Calculated properties

Within r2SCAN+rVV10, a neutral molybdenum monovacancy in 3R-molybdenum sulfide selenide [#160] (under molybdenum-rich conditions) is found to have a defect formation energy of 6.60 eV.